Computed values

Formula & Case & Method & Remark & Mean 2D Young's modulus [N/m] \\
\hline
lead(II) chloride & 2D sheet & MACE-MPA-0 (machine-learned potential) & - & 13.68 \\
PbICl & sheet & PBEsol & - & 13.32 \\
Ga$_6$Te$_5$Se & 2D sheet & PBEsol & - & 60.41 \\
Mg$_3$BrCl$_5$ & 2D sheet & PET-MAD-S 1.6 (machine-learned potential) & - & 38.90 \\
GaAl$_2$In$_3$S$_3$Se$_3$ & 2D sheet & PBEsol & - & 62.79 \\
Al4Ga2Se3S3 & sheet & PBE & - & 70.90 \\
W$_3$Te$_2$Se$_4$ & 2D sheet & PET-OMAD-S+D3(BJ) (machine-learned potential) & - & 109.6 \\
Si$_5$C$_3$ & 2D sheet & PBE & doubtful & 124.2 \\
AlBN$_2$ & 2D sheet & PET-OMat-S (machine-learned potential) & - & 145.1 \\
boron phosphide & 2D sheet & PBE & - & 135.6 \\
BaFI & 2D sheet & MACE-MPA-0 (machine-learned potential) & - & 30.33 \\
Ga$_6$Te$_2$SSe$_3$ & 2D sheet & r2SCAN & - & 73.37 \\